Simulation summary

We ran r2SCAN on CuAu-ordered In$_{0.5}$Ga$_{0.5}$Sb (space group P$\bar{4}$m2, no. 115) and found that its volume is 32.0 Å³/atom. We ran PBE on ordered Mo$_{0.5}$W$_{0.5}$O$_3$ (space group P4/mmm, no. 123) (+1% isotropic strain within the (001) plane) and found that its volume is 14.3 Å³/atom. When In$_2$Ga$_2$N$_3$As (space group Pm, no. 6) is calculated with PBE, the shear modulus (Hill average) is 49.61 GPa, the Young's modulus (Hill average) is 128.6 GPa, the Poisson's ratio (Hill average) is 0.296, the Vickers hardness (empirical estimate) is 7.492 GPa, the longitudinal speed of sound in a polycrystal is 5.288 km/s and the transverse speed of sound in a polycrystal is 2.849 km/s. We ran GLLB-SC on antifluorite Na$_2$S (+1% biaxial strain in (001), no Poisson relaxation) and found that its theoretical smallest direct gap is 5.516 eV. When sodium platinum oxide (Na$_2$PtO$_2$) (space group Immm, no. 71) is calculated with r2SCAN (remark: without LO-TO splitting), the highest zone-center phonon is 558 cm-1. We ran LDA on Zn$_3$Se$_2$Te (space group Imm2, no. 44) (remark: without LO-TO splitting) and found that its highest zone-center phonon is 230 cm-1. We ran PET-OMAD-S (machine-learned potential) on gallium sulfide (GaS) (space group R3m, no. 160) (remark: doubtful: it includes the strain energy of another functional's geometry) and found that its energy relative to the P-6m2 structure is 0.07 meV/atom. When lanthanum yttrium oxide (LaY$_3$O$_6$) (space group R3, no. 146) (-1.5% isotropic strain within the (0001) plane) is calculated with RPBE, the theoretical smallest direct gap is 4.811 eV. When ordered W$_{0.5}$Mo$_{0.5}$N (space group P$\bar{6}$m2, no. 187) (-2% isotropic strain within the (0001) plane) is calculated with BLYP, the volume is 10.4 Å³/atom. When InAlP2 (space group P3m1) is calculated with PBEsol, the volume is 22.8 Å³/atom. When the Re-Mn-Zn compound ReMn$_3$Zn$_4$ (space group P4/mmm, no. 123) is calculated with PBE, the magnetic moment is 1.20 μB/atom. When Co$_3$PtSiGe (space group Pm, no. 6) (same cell size and shape as Co$_3$NiSiGe) is calculated with PBE, the magnetic moment is 0.24 μB/atom. When an isolated sheet of ZrSeTe (uniaxial ΔL/L$_0$ = +0.8% along the in-plane direction orthogonal to a shortest lattice vector) is calculated with PET-OMat-S (machine-learned potential), the energy relative to the unstrained cell is 0.378 meV/atom and the uniaxial stress, positive in tension is 0.345 N/m. When ZrTaNbVC$_4$ (space group R3m, no. 160) is calculated with PET-OMat-S (machine-learned potential), the lowest optical phonon at the zone centre (negative if imaginary) is 98.84 cm⁻¹. We ran LDA+U on MnSiO3 (space group R-3) and found that its largest spin moment on one atom is 4.090 μB. We ran r2SCAN on palladium nickel germanide (PdNiGe$_2$) (space group Pmn2$_1$, no. 31) (+1.5% isotropic strain within the (001) plane) and found that its density of states within about 0.2 eV of the Fermi level is 0.293 states/eV per atom, its energy relative to the unstrained cell is 3.839 meV/atom and its mean in-plane stress, positive in tension is 2.783 GPa.